{"formula": "gas-phase protolysis Ni(CH2CHCH2)Cp + CH3CH2OH → Ni(CH2CHCH2)(CH3CH2O) + CpH", "xc": "transition-state theory with Eckart tunneling on r²SCAN-D4//ωB97X-D3(BJ)", "remark": "the same calculation in ωB97M-V missed its lab check on rates", "base-10 logarithm of the limiting high-pressure rate constant k_∞ in cm³ molecule⁻¹ s⁻¹ at 100 °C": -26.6, "base-10 logarithm of the limiting high-pressure rate constant k_∞ in cm³ molecule⁻¹ s⁻¹ at 200 °C": -22.9, "base-10 logarithm of the limiting high-pressure rate constant k_∞ in cm³ molecule⁻¹ s⁻¹ at 300 °C": -21.1, "base-10 logarithm of the limiting high-pressure rate constant k_∞ in cm³ molecule⁻¹ s⁻¹ at 400 °C": -20.0}
{"formula": "the gas-phase ligand exchange Ti(CH3)Cl3 + AlH(CH3)2 → TiHCl3 + Al(CH3)3", "xc": "transition-state theory with Eckart tunneling on r²SCAN-D4//ωB97X-D3(BJ)", "remark": "not checked against measurements; overstated, as the saddle lies below the reactants", "base-10 logarithm of the limiting high-pressure rate constant k_∞ in cm³ molecule⁻¹ s⁻¹ at 100 °C": -14.8, "base-10 logarithm of the limiting high-pressure rate constant k_∞ in cm³ molecule⁻¹ s⁻¹ at 200 °C": -14.9, "base-10 logarithm of the limiting high-pressure rate constant k_∞ in cm³ molecule⁻¹ s⁻¹ at 300 °C": -15.0, "base-10 logarithm of the limiting high-pressure rate constant k_∞ in cm³ molecule⁻¹ s⁻¹ at 400 °C": -15.1}
{"formula": "gas-phase protolytic ligand exchange between ScBr₃ and CH₃C(O)OH forming Sc(CH₃C(O)O)Br₂ and HBr", "xc": "transition-state theory with Eckart tunneling on ωB97M-V//ωB97X-D3(BJ)", "remark": "this method missed its lab check on rates; in ωB97M-V at 300 °C it's limited by collisions, so only an upper bound; overstated, as the saddle lies below the reactants", "base-10 logarithm of the limiting high-pressure rate constant k_∞ in cm³ molecule⁻¹ s⁻¹ at 100 °C": -9.5, "base-10 logarithm of the limiting high-pressure rate constant k_∞ in cm³ molecule⁻¹ s⁻¹ at 200 °C": -9.5, "base-10 logarithm of the limiting high-pressure rate constant k_∞ in cm³ molecule⁻¹ s⁻¹ at 300 °C": -9.4, "base-10 logarithm of the limiting high-pressure rate constant k_∞ in cm³ molecule⁻¹ s⁻¹ at 400 °C": -9.5}
{"formula": "gas-phase reaction of AlH(CH₃)₂ with HN(CH₃)₂ giving AlH(N(CH₃)₂)(CH₃) and CH₄", "xc": "transition-state theory with Eckart tunneling on PW6B95-D3(BJ)//ωB97X-D3(BJ)", "remark": "the same calculation in ωB97M-V missed its lab check on rates", "base-10 logarithm of the limiting high-pressure rate constant k_∞ in cm³ molecule⁻¹ s⁻¹ at 100 °C": -16.2, "base-10 logarithm of the limiting high-pressure rate constant k_∞ in cm³ molecule⁻¹ s⁻¹ at 200 °C": -15.9, "base-10 logarithm of the limiting high-pressure rate constant k_∞ in cm³ molecule⁻¹ s⁻¹ at 300 °C": -15.6, "base-10 logarithm of the limiting high-pressure rate constant k_∞ in cm³ molecule⁻¹ s⁻¹ at 400 °C": -15.4}
{"formula": "the gas-phase protolysis WBr5 + H2O2 → W(OOH)Br4 + HBr", "xc": "transition-state theory with Eckart tunneling on PW6B95-D3(BJ)//ωB97X-D3(BJ)", "remark": "the same calculation in ωB97M-V missed its lab check on rates; strong spin-orbit coupling is left out", "base-10 logarithm of the limiting high-pressure rate constant k_∞ in cm³ molecule⁻¹ s⁻¹ at 100 °C": -17.8, "base-10 logarithm of the limiting high-pressure rate constant k_∞ in cm³ molecule⁻¹ s⁻¹ at 200 °C": -17.1, "base-10 logarithm of the limiting high-pressure rate constant k_∞ in cm³ molecule⁻¹ s⁻¹ at 300 °C": -16.7, "base-10 logarithm of the limiting high-pressure rate constant k_∞ in cm³ molecule⁻¹ s⁻¹ at 400 °C": -16.3}
{"formula": "gas-phase protolysis TiCp(OH)2Cl + H2O → TiCp(OH)3 + HCl", "xc": "transition-state theory with Eckart tunneling on PW6B95-D3(BJ)//ωB97X-D3(BJ)", "remark": "the same calculation in ωB97M-V missed its lab check on rates", "base-10 logarithm of the limiting high-pressure rate constant k_∞ in cm³ molecule⁻¹ s⁻¹ at 100 °C": -18.9, "base-10 logarithm of the limiting high-pressure rate constant k_∞ in cm³ molecule⁻¹ s⁻¹ at 200 °C": -18.0, "base-10 logarithm of the limiting high-pressure rate constant k_∞ in cm³ molecule⁻¹ s⁻¹ at 300 °C": -17.4, "base-10 logarithm of the limiting high-pressure rate constant k_∞ in cm³ molecule⁻¹ s⁻¹ at 400 °C": -17.0}
{"formula": "the gas-phase abstraction Pt(MeCp)(CH3)3 + Br → Pt(cyclo[C(CH2)CHCHCHCH])(CH3)3 + HBr", "xc": "transition-state theory with Eckart tunneling on PBE0-D3(BJ)//ωB97X-D3(BJ)", "remark": "not checked against measurements", "base-10 logarithm of the limiting high-pressure rate constant k_∞ in cm³ molecule⁻¹ s⁻¹ at 100 °C": -11.1, "base-10 logarithm of the limiting high-pressure rate constant k_∞ in cm³ molecule⁻¹ s⁻¹ at 200 °C": -11.3, "base-10 logarithm of the limiting high-pressure rate constant k_∞ in cm³ molecule⁻¹ s⁻¹ at 300 °C": -11.5, "base-10 logarithm of the limiting high-pressure rate constant k_∞ in cm³ molecule⁻¹ s⁻¹ at 400 °C": -11.6}
{"formula": "abstraction RhH(CO)₄(g) + CF₃(g) → Rh(CO)₄(g) + CHF₃(g)", "xc": "transition-state theory with Eckart tunneling on ωB97M-V//ωB97X-D3(BJ)", "remark": "not checked against measurements; overstated, as the saddle lies below the reactants", "base-10 logarithm of the limiting high-pressure rate constant k_∞ in cm³ molecule⁻¹ s⁻¹ at 100 °C": -13.6, "base-10 logarithm of the limiting high-pressure rate constant k_∞ in cm³ molecule⁻¹ s⁻¹ at 200 °C": -13.7, "base-10 logarithm of the limiting high-pressure rate constant k_∞ in cm³ molecule⁻¹ s⁻¹ at 300 °C": -13.8, "base-10 logarithm of the limiting high-pressure rate constant k_∞ in cm³ molecule⁻¹ s⁻¹ at 400 °C": -13.8}
{"formula": "the gas-phase abstraction Ir(EtCp)(CO)2 + H → Ir(cyclo[C(CH2CH2)CHCHCHCH])(CO)2 + H2", "xc": "transition-state theory with Eckart tunneling on r²SCAN-D4//ωB97X-D3(BJ)", "remark": "not checked against measurements", "base-10 logarithm of the limiting high-pressure rate constant k_∞ in cm³ molecule⁻¹ s⁻¹ at 100 °C": -12.3, "base-10 logarithm of the limiting high-pressure rate constant k_∞ in cm³ molecule⁻¹ s⁻¹ at 200 °C": -12.0, "base-10 logarithm of the limiting high-pressure rate constant k_∞ in cm³ molecule⁻¹ s⁻¹ at 300 °C": -11.8, "base-10 logarithm of the limiting high-pressure rate constant k_∞ in cm³ molecule⁻¹ s⁻¹ at 400 °C": -11.6}
{"formula": "gas-phase reaction Ru(C2H5)Cp(CO) + Si(NH2)(OSiH3)3 → RuH(NHSi(OSiH3)3)(C2H5)Cp(CO)", "case": "second reactant: a molecular model of an amino group on oxide; surface modeled: silicon oxynitride", "xc": "transition-state theory with Eckart tunneling on ωB97M-V//ωB97X-D3(BJ)", "remark": "not checked against measurements", "base-10 logarithm of the limiting high-pressure rate constant k_∞ in cm³ molecule⁻¹ s⁻¹ at 100 °C": -26.9, "base-10 logarithm of the limiting high-pressure rate constant k_∞ in cm³ molecule⁻¹ s⁻¹ at 200 °C": -25.0, "base-10 logarithm of the limiting high-pressure rate constant k_∞ in cm³ molecule⁻¹ s⁻¹ at 300 °C": -23.7, "base-10 logarithm of the limiting high-pressure rate constant k_∞ in cm³ molecule⁻¹ s⁻¹ at 400 °C": -22.7}
{"formula": "the gas-phase protolysis Ir(acac)(cod) + H2O2 → Ir(OOH)(cod) + Hacac", "case": "Hacac: acetylacetone (enol), acac: acetylacetonate, cod: 1,5-cyclooctadiene", "xc": "transition-state theory with Eckart tunneling on r²SCAN-D4//ωB97X-D3(BJ)", "remark": "the same calculation in ωB97M-V missed its lab check on rates; in ωB97M-V at 300 °C it's limited by the products' separation, so only an upper bound; a species has a lower, rearranged form; a species is a high-lying singlet, not what would really form", "base-10 logarithm of the limiting high-pressure rate constant k_∞ in cm³ molecule⁻¹ s⁻¹ at 100 °C": -22.0, "base-10 logarithm of the limiting high-pressure rate constant k_∞ in cm³ molecule⁻¹ s⁻¹ at 200 °C": -19.0, "base-10 logarithm of the limiting high-pressure rate constant k_∞ in cm³ molecule⁻¹ s⁻¹ at 300 °C": -17.6, "base-10 logarithm of the limiting high-pressure rate constant k_∞ in cm³ molecule⁻¹ s⁻¹ at 400 °C": -17.1}
{"formula": "gas-phase reaction MoH2Cp2 + Si(NH2)(OSiH3)3 → MoH(NH2)Cp2 + SiH(OSiH3)3", "case": "second reactant: a molecular model of an amino group on oxide; surface modeled: silicon oxynitride", "xc": "transition-state theory with Eckart tunneling on ωB97M-V//ωB97X-D3(BJ)", "remark": "not checked against measurements; part of the path wasn't followed, so the barrier may be higher", "base-10 logarithm of the limiting high-pressure rate constant k_∞ in cm³ molecule⁻¹ s⁻¹ at 100 °C": -44.7, "base-10 logarithm of the limiting high-pressure rate constant k_∞ in cm³ molecule⁻¹ s⁻¹ at 200 °C": -39.1, "base-10 logarithm of the limiting high-pressure rate constant k_∞ in cm³ molecule⁻¹ s⁻¹ at 300 °C": -35.4, "base-10 logarithm of the limiting high-pressure rate constant k_∞ in cm³ molecule⁻¹ s⁻¹ at 400 °C": -32.8}
{"formula": "the gas-phase ligand exchange TaH3(CH3O)2 + SiH4 → TaH4(CH3O) + SiH3OCH3", "xc": "transition-state theory with Eckart tunneling on CCSD(T)//ωB97X-D3(BJ)", "remark": "not checked against measurements; in ωB97M-V at 300 °C it's limited by the products' separation, so only an upper bound; its basis overbinds saddles with such heavy atoms, so the barrier is probably too low", "base-10 logarithm of the limiting high-pressure rate constant k_∞ in cm³ molecule⁻¹ s⁻¹ at 100 °C": -26.8, "base-10 logarithm of the limiting high-pressure rate constant k_∞ in cm³ molecule⁻¹ s⁻¹ at 200 °C": -22.6, "base-10 logarithm of the limiting high-pressure rate constant k_∞ in cm³ molecule⁻¹ s⁻¹ at 300 °C": -20.0, "base-10 logarithm of the limiting high-pressure rate constant k_∞ in cm³ molecule⁻¹ s⁻¹ at 400 °C": -18.3}
{"formula": "homogeneous gas reaction in which ReF₆ and AlH₃ swap ligands to yield ReHF₅ and AlH₂F", "xc": "transition-state theory with Eckart tunneling on PW6B95-D3(BJ)//ωB97X-D3(BJ)", "remark": "not checked against measurements; overstated, as the saddle lies below the reactants; strong spin-orbit coupling is left out", "base-10 logarithm of the limiting high-pressure rate constant k_∞ in cm³ molecule⁻¹ s⁻¹ at 100 °C": -12.4, "base-10 logarithm of the limiting high-pressure rate constant k_∞ in cm³ molecule⁻¹ s⁻¹ at 200 °C": -12.6, "base-10 logarithm of the limiting high-pressure rate constant k_∞ in cm³ molecule⁻¹ s⁻¹ at 300 °C": -12.7, "base-10 logarithm of the limiting high-pressure rate constant k_∞ in cm³ molecule⁻¹ s⁻¹ at 400 °C": -12.7}
{"formula": "Ir(Me-amd)(CO)₂(g) + H(g) → Ir(CH₃NC(CH₂)NCH₃)(CO)₂(g) + H₂(g)", "case": "Me-amd: N,N'-dimethylacetamidinate", "xc": "transition-state theory with Eckart tunneling on r²SCAN-D4//ωB97X-D3(BJ)", "remark": "not checked against measurements; the pair may be trapped as a complex", "base-10 logarithm of the limiting high-pressure rate constant k_∞ in cm³ molecule⁻¹ s⁻¹ at 100 °C": -11.4, "base-10 logarithm of the limiting high-pressure rate constant k_∞ in cm³ molecule⁻¹ s⁻¹ at 200 °C": -11.3, "base-10 logarithm of the limiting high-pressure rate constant k_∞ in cm³ molecule⁻¹ s⁻¹ at 300 °C": -11.2, "base-10 logarithm of the limiting high-pressure rate constant k_∞ in cm³ molecule⁻¹ s⁻¹ at 400 °C": -11.1}
{"formula": "gas-phase reaction Ru(cyclo[CHCHCHCHN])(EtCp) + Si(OH)3(Si(OH)3) → Ru(Si(OH)3)(EtCp) + Si(OH)3(cyclo[NCHCHCHCH])", "case": "second reactant: a molecular model of an oxygen vacancy, which is an Si-Si bond; surface modeled: silica", "xc": "transition-state theory with Eckart tunneling on r²SCAN-D4//ωB97X-D3(BJ)", "remark": "not checked against measurements; in ωB97M-V at 300 °C it's limited by the products' separation, so only an upper bound; the new group bends back onto the metal, which a surface may not allow; another of the model's groups binds in the highest saddle, which may lie too low", "base-10 logarithm of the limiting high-pressure rate constant k_∞ in cm³ molecule⁻¹ s⁻¹ at 100 °C": -27.3, "base-10 logarithm of the limiting high-pressure rate constant k_∞ in cm³ molecule⁻¹ s⁻¹ at 200 °C": -23.4, "base-10 logarithm of the limiting high-pressure rate constant k_∞ in cm³ molecule⁻¹ s⁻¹ at 300 °C": -20.8, "base-10 logarithm of the limiting high-pressure rate constant k_∞ in cm³ molecule⁻¹ s⁻¹ at 400 °C": -19.1}